DFT results

When the reaction Mo((CH3)3CNH)((CH3)3CN)(NH3)* → Mo((CH3)3CN)(NH3)* + (CH3)3CNH* on Mo/N-terminated β-Mo2N(001) is calculated with rev-vdW-DF2 (remark: the program warned about an electronic state), the Mo-N distance in the transition state (breaking bond) is 3.08 Å, the magnitude of the transition state's imaginary frequency (rigid slab) is 164 cm-1, the net Bader charge on the adsorbate in the transition state is -0.52 e and the zero-point correction to the forward barrier is -0.04 eV.